First-principles data

| compound | symmetry | method | result |
|---|---|---|---|
| BaFeN2 | C2/c, monoclinic | DFT-r2SCAN | Ba 5d PDOS at E_F (states/eV/Ba atom) 0.086; Fe 3d PDOS at E_F (states/eV/Fe atom) 0.32; N 2p PDOS at E_F (states/eV/N atom) 0.26 |
| MgAgAu | Imm2, orthorhombic | DFT-r2SCAN | Ag 4d PDOS at E_F (states/eV/Ag atom) 0.032; Au 5d PDOS at E_F (states/eV/Au atom) 0.049 |